First-principles data

bare W(110), reaction [CHO2]* + Hf(NMe2)4 → NMe2* + [CHO2]Hf(NMe2)3* (Hf(NMe2)4 = tetrakis(dimethylamido)hafnium) at a full inhibitor layer of HCOOH (bound by HCOOH → CHO2* + ½ H2; 7.4 per nm²), less one molecule per cell,, 1.48 nm² cell by optB88-vdW//r²SCAN+rVV10 (remark: not checked against measurements; an unconfirmed saddle) => transition-state energy (relative to the separated reactants) 1.01 eV, activation barrier (from the adsorbed state) 2.07 eV
amorphous Al$_2$O$_3$ surface with an OH density of 7.2 nm⁻², reaction O-H* + HfCl4 → O-HfCl3* + HCl at a full inhibitor layer of acetic acid (bound by AcOH + OH* → C2H3O2* + H2O; 5.4 per nm²), less one molecule per cell,, 1.11 nm² supercell by HSE06-D3(BJ)//r²SCAN+rVV10 (remark: not checked against measurements; one patch of a glass that a learned potential made; the reference layer relaxed to a lower form; the slab has a lower form) => transition-state energy (relative to the separated reactants) 0.13 eV, activation barrier (from the adsorbed state) 1.93 eV, shift of the transition-state energy by the inhibitor (inhibited less uninhibited surface, each at its best site) 2.01 eV, reaction energy (from the separated reactants to the separated products) -0.48 eV
clean Ru(0001), reaction [C2H3O2]* + AlMe2(OiPr) → Me* + [C2H3O2]AlMe(OiPr)* (AlMe2(OiPr) = isopropoxodimethylaluminium) at a full inhibitor layer of acetic acid (bound by AcOH → C2H3O2* + ½ H2; 7.6 per nm²), 1.57 nm² supercell by rev-vdW-DF2//r²SCAN+rVV10 (remark: not checked against measurements) => transition-state energy (relative to the separated reactants) 1.01 eV, activation barrier (from the adsorbed state) 1.84 eV, reaction energy (from the separated reactants to the adsorbed products) -0.48 eV
α-cristobalite SiO2(101) with 4.9 single silanols per nm², reaction O-AlMe2* + OH → O-AlMe(OH)* + Me (ligand's substitution by a radical; following O-H* + AlMe3 → O-AlMe2* + CH4; the grafted Al is bonded to one O and one OH of the surface), 1.63 nm² cell by HSE06-D3(BJ)//r²SCAN+rVV10 with a CCSD(T) cluster correction (remark: not checked against measurements) => transition-state energy (relative to the separated reactants) -1.99 eV, reverse barrier (from an intermediate) 0.51 eV, overall barrier (largest rise from any state to a later one, desorption included) 0.20 eV
amorphous Si$_3$N$_4$ with surface densities of 4.3 NH$_2$ and 4.3 NH per nm², reaction Ta(NtBu)(NMe2)3 → TaC10H27N4* (in which the surface's N-Si bond parts; Ta(NtBu)(NMe2)3 = (tert-butylimido)tris(dimethylamido)tantalum), 1.16 nm² supercell by r²SCAN+rVV10 (remark: this method missed its lab check on barriers; its edge-sharing tetrahedra may be unusually reactive; one patch of a glass that a learned potential made; the slab has a lower form) => transition-state energy (relative to the separated reactants) 0.09 eV